Simulation summary

- an adlayer of CO on Co(0001), 0.85 nm² cell: rev-vdW-DF2 WF at 1.2 per nm² 5.57 eV, mean atoms-in-molecules (Bader) net charge per adsorbate at 1.2 per square nanometre -0.48 e, WF at 4.7 per nm² 6.35 eV, mean atoms-in-molecules (Bader) net charge per adsorbate at 4.7 per square nanometre -0.40 e, WF at 7.1 per nm² 6.74 eV, mean atoms-in-molecules (Bader) net charge per adsorbate at 7.1 per square nanometre -0.39 e
- molybdenum monophosphide (MoP) [P-6m2, hexagonal], suspended (10-10)-oriented film, 0.56 nm in thickness,, 4 atomic planes, top and bottom surfaces differ, upper one terminated by P: PBEsol on rescaled r²SCAN geometries (remark: this method missed its lab check on elements' work functions) (Φ_top + Φ_bottom)/2 4.85 eV